Calculated properties

Q: What does r²SCAN+rVV10 with HSE06 band edges give for the tetragonal Ta2Ni(110)/cubic C(111) interface (remark: this method failed a lab check: a barrier's change between two metals on one substrate)?
A: The electron barrier is 4.14 eV and the hole barrier is 1.17 eV.

Q: What does r²SCAN+rVV10 with HSE06 band edges give for the rhombohedral GeSb2Te4(0001)/palmierite-type Sr3V2O8(0001) heterojunction?
A: The valence offset (film less substrate) is 1.34 eV and the conduction offset (film less substrate) is -3.66 eV.

Task: estimate the r²SCAN with HSE06 band edges result for Cu on InGaP2(110) (remark: this method failed a lab check: a barrier's change between two contacts on one III–V crystal; this method failed a lab check: a barrier's change between two nitrides or other such compounds on Si or Ge).
Answer: electron barrier 0.838 eV and hole barrier 0.896 eV

Q: What does r²SCAN+rVV10 give for half-Heusler LiZnP(110) grown on tetragonal Bi2OS2(001)?
A: The work of separation is 0.640 J/m², the shortest distance across is 2.47 Å and the interface dipole is -0.194 eV.

Q: What does r²SCAN+rVV10 give for orthorhombic MoO3(100) grown on cubic Ge(110)?
A: The work of separation is 0.684 J/m², the shortest distance across is 1.82 Å and the interface dipole is 1.65 eV.

Q: What does r²SCAN+rVV10 with HSE06 band edges give for the half-Heusler NbFeSb(110)/cubic Ge(100) heterojunction, coincidence cell 2?
A: The valence offset (film less substrate) is -0.706 eV and the conduction offset (film less substrate) is -0.122 eV.

Q: What does r2SCAN give for the a-HfO2/AuW interface (remark: a learned potential made the glass)?
A: The work function of the parted electrode is 4.58 eV and the unrelaxed work of separation is 0.936 J/m².

Q: What does r²SCAN+rVV10 give for rock-salt MgO(100) grown on cubic InAs(110)?
A: The work of separation is 0.316 J/m², the shortest distance across is 2.97 Å and the interface dipole is -0.256 eV.

Task: estimate the r²SCAN+rVV10 result for monoclinic Cu2SiSe3(010) grown on cubic Rb2O(110).
Answer: work of separation 1.19 J/m², shortest distance across 1.58 Å and interface dipole 2.41 eV

Task: estimate the r²SCAN+rVV10 with HSE06 band edges result for R3m Sb2TeSe2(0001) on F-43m InP(111)A, fit 2.
Answer: valence offset (film less substrate) -0.492 eV and conduction offset (film less substrate) -1.37 eV

Task: estimate the r²SCAN+rVV10 with HSE06 band edges result for the fcc Cu(111)/4H SiC(10-10) interface (remark: this method failed a lab check: a barrier's change between two metals on one substrate).
Answer: electron barrier 1.84 eV and hole barrier 1.31 eV

Task: estimate the r²SCAN+rVV10 with HSE06 band edges result for Pt(110)/single-layer MoSe2 (remark: this method failed a lab check: a barrier's change between two contacts, against spectra).
Answer: electron barrier 0.933 eV and hole barrier 0.872 eV